compound; space group; case; theory; remark; result
SrMgHf7O16; No. 1; -; PBE0; -; E_f -3.49 eV/atom
stannite-type Cu2HgSnTe4; -; -; HSE; -; calculated energy gap 0.39 eV
YSb3Se6; No. 11; -; r2SCAN+rVV10; -; E_f -0.72 eV/atom
Sr2Cu3O5; No. 65; (010) surface plane, slab: large; r²SCAN; -; "Ead of H using r²SCAN -1.86 eV; energy of adsorption of CH3 (r²SCAN meta-GGA) -0.46 eV; E_ads(H) − E_ads(CH3) (r²SCAN) -1.40 eV"
TeF4; No. 19; -; r2SCAN+D4; -; K0 14 GPa
SrAuO2; No. 12; -; r²SCAN; -; "shear modulus 35 GPa; Young's modulus 93 GPa"
W2B; No. 140; face: (0 0 1); r²SCAN; -; "Wulff-averaged surface energy 3.33 J m⁻²; degree of flatness of the equilibrium particle shape 1.02; elongation of the Wulff shape 1; degree of sphericity of the equilibrium crystal habit 0.96; formation energy ΔEf for a 5 nm crystallite 0.053 eV/atom; area fraction of {001} facets in the Wulff shape 10 %"
Co16FeGe7O32; No. 215; -; r²SCAN; -; "largest atom-resolved magnetic moment 3.54 μB; spontaneous magnetization 0.90 T; abs((N_↑ − N_↓)/(N_↑ + N_↓)) at EF 100 %; energy gain of the FM state over the most stable alternative spin configuration -42 meV per magnetic atom"
LaTi7Ta8C16; No. 2; -; r²SCAN; -; mean atomic volume 11.2 Å^3/atom
V3SiC; No. 63; -; r2SCAN+rVV10; -; E_f -0.65 eV/atom
SrCaPb; Pnma; -; the study of doping limits (r2SCAN, against HSE06's band edges); -; "n-type doping limit below the conduction band minimum -0.618 eV; p-type pinning energy relative to the VBM -0.73 eV"
Ra3Sc4O9; No. 166; -; r²SCAN; -; calculated energy gap 4.06 eV
ScZrN2; P4/mmm; dilute Sb solute; r²SCAN; -; "solution enthalpy ΔH_sol of antimony 4.30 eV; heat of solution of antimony at its solubility limit 4.30 eV; lattice volume change per dissolved antimony atom 7.0 Å^3"
MgMnF5; No. 15; -; r2SCAN+rVV10; -; mean atomic volume 11.9 Å^3/atom
Cu8Be15Ga8SnTe32; P-4; -; r2SCAN, harmonic; -; "min. optical phonon freq. at Γ (DFT-r2SCAN, neg. if imag.) -17 1/cm; r2SCAN frequency of the highest-lying Γ phonon before the LO-TO correction 469 1/cm; lowest wavenumber of the cell-doubling phonons calculated with r2SCAN (negative if imaginary) -17 1/cm; most negative vibrational frequency with the r2SCAN meta-GGA (0 if all frequencies are real) -17 1/cm; highest r2SCAN phonon frequency 470 1/cm"
LaNi4Pt; No. 65; (010) surface plane; r²SCAN; on the LaPt side of (010), O next to La, H to Pt; r2SCAN dissociative adsorption energy of H2O (adjacent fragments) -2.39 eV